We ran r²SCANh on GaIn3O6 (R3) and found that its calculated largest Eg near the Fermi energy is 2.844 eV and its calculated energy separation between the highest filled and lowest empty states is 2.844 eV.
We ran r²SCAN+SOC on the neutral H_i defect in Sn3La5 (P6_3/mcm, hexagonal) (La-rich limit, 32-atom supercell) (remark: doubtful: it includes the strain energy of another functional's geometry) and found that its E_form is -1.03 eV.
When VWS3Se (P3m1, trigonal) is calculated with LDA, the average DOS within approximately ±0.4 eV of the Fermi level is 0.399 states/eV per atom, the spin polarization near the Fermi level is -10.02 % and the maximum local spin moment is 0.370 μB.
We ran r²SCAN on the (100) surface of In5P3Sb2 (I-4m2) (6.5 Å film) and found that its VBM depth below vacuum is 4.83 eV.
We ran PBEsol on BiSn (Cmce, orthorhombic) and found that its formation energy is 0.00 eV atom⁻¹.
We ran PBEsol on Zr2Hf2C3N (R-3m, rhombohedral) and found that its average DOS within approximately ±0.4 eV of the Fermi level is 0.159 states/eV per atom.
When SnIn3Au2(10-11) (R-3m, rhombohedral) (film thickness 12.0 Å) is calculated with vdW-DF-C09, the average DOS within approximately ±0.2 eV of the Fermi level is 0.384 states/eV per atom.
We ran HSE06@PBE on a sheet of GaIn5Se6 (Cm, monoclinic) (2L) and found that its calculated minimum direct band gap is 1.751 eV.
When Al6NbTi(010) (C2/m, monoclinic) (film thickness 3.8 Å) is calculated with PBE, the average DOS within approximately ±0.2 eV of the Fermi level is 0.928 states/eV per atom.
When TiHfSi4 (Pm, monoclinic) is calculated with MACE-MPA-0 (machine-learned potential), the V/N is 15.2 Å^3/atom.
When tetragonal hafnium dioxide(100) (film thickness 9.0 Å) is calculated with LDA, the VBM depth below vacuum is 5.54 eV.
When Pt4SnSe10 (C2/m, monoclinic) is calculated with PBE+D3(BJ), the average interlayer spacing is 5.009 Å.
We ran PBEsol on the neutral V_O defect (site 1 of 3) in Ta2O5 (tantalum(V) oxide) (Cmmm, orthorhombic) ((001) biaxial strain ε = -1%, 28-atom cell, Ta-rich limit) and found that its E_form is 1.75 eV.
We ran PBEsol on Ni2Pt2Fe(10-11) (R-3m, rhombohedral) (film thickness 4.6 Å) and found that its work function φ is 5.46 eV.
We ran PET-OMat-S (machine-learned potential) on TaVH (Cm) and found that its V/N is 11.4 Å^3/atom.
When the neutral V_O defect (site 3 of 3) in ZnCd5O6 (P-3m1, trigonal) (36-atom cell, μi = μi(pure element)) is calculated with LDA, the E_form is 3.57 eV.
We ran LAK on the neutral V_F defect in YTeF (R-3m, rhombohedral) (24 atoms/cell) and found that its calculated largest Eg near the Fermi energy is 0.675 eV and its calculated energy separation between the highest filled and lowest empty states is 0.000 eV.
When NiCo3 (P4/mmm, tetragonal) is calculated with MACE-MPA-0 (machine-learned potential), the minimum optical phonon frequency ω_min at the Γ point (imaginary modes negative) is 146.4 cm-1.
When the (11-20) surface of InBP2 (R3m) (5.4 Å film) is calculated with r²SCAN+rVV10 (remark: doubtful: it includes the strain energy of another functional's geometry), the surface formation energy is 0.37 J/m^2.
When AgCuSn (I4/mmm) is calculated with r²SCAN (remark: doubtful: it includes the strain energy of another functional's geometry), the formation energy is 0.10 eV atom⁻¹.
We ran PBEsol on Al2B4P3N3 (C2) (remark: doubtful) and found that its average DOS within approximately ±0.4 eV of the Fermi level is 0.182 states/eV per atom.
We ran PBE on Ni2Ru2CoSi10 (Imm2, orthorhombic) and found that its average DOS within approximately ±0.4 eV of the Fermi level is 0.372 states/eV per atom and its energy of mixing ΔE_mix (reference states: Co3Ni2Si10 and Ru3Ni2Si10, both in space group Immm) is 3.376 meV per atom.
We ran SCAN on Zr2N2ClBr (R3m) and found that its conduction-band effective mass is 0.81 m0.
When the I_S defect in a sheet of GeS (germanium(II) sulfide) (1-in-16 replacement) is calculated with PBE, the lattice constant a is 3.663 Å, the length of lattice vector b is 4.465 Å, the separation of the outermost nuclei along the surface normal is 3.036 Å, the doped-site bond distance d_avg, averaged over the 3 nearest neighbours is 3.006 Å and the areal strain based on area per atom is 1.120 %.
We ran PBEsol on rock-salt caesium chloride(110) (film thickness 12.5 Å) and found that its calculated minimum direct band gap is 4.125 eV. In the lab, bulk CsCl (CsCl type, Pm-3m) shows a band gap of 8.3 eV (mostly low-temperature values).
We ran rigid-ion Morse (force field) on the (100) surface of Li2GeO3 (Cmc21) (4.8 Å film) and found that its surface formation energy is 0.72 J/m^2.
We ran PBE on the Zn_Al defect in AlGaAg2O4 (P-3m1, trigonal) (1-in-4 replacement) and found that its lattice constant a is 3.005 Å, its c-axis lattice parameter is 12.39 Å, its doped-site bond distance d_avg, averaged over the 6 nearest neighbours is 2.083 Å and its lattice volume change on a per-atom basis is 1.505 %.
We ran PBE0 on the N_O defect in calcite-type indium(III) borate (R-3c, rhombohedral) (1-in-24 replacement) and found that its calculated largest Eg near the Fermi energy is 4.017 eV, its calculated energy separation between the highest filled and lowest empty states is 4.017 eV, its M_tot per cell is 1 μB and its maximum local spin moment is 0.600 μB. In experiments on undoped InBO3 (calcite type, R-3c), the band gap is 5.3 eV (powder).
When Heusler Ni2MnSi(110) (film thickness 6.0 Å) is calculated with PBE, the magnetic moment is 1.05 μB per atom.
When the (100) surface of Ta2W2CN3 (Imm2) (5.8 Å film) is calculated with r²SCAN, the average DOS within approximately ±0.2 eV of the Fermi level is 0.451 states/eV per atom.
We ran LDA on a sheet of WMoNb2Se8 (remark: doubtful: it includes the strain energy of another functional's geometry) and found that its formation energy is -0.69 eV atom⁻¹.
When a neutral In interstitial in In2AsSb (P3m1) (36-atom cell, from the pure elements) is calculated with LDA (remark: doubtful: it includes the strain energy of another functional's geometry), the E_form is 0.89 eV.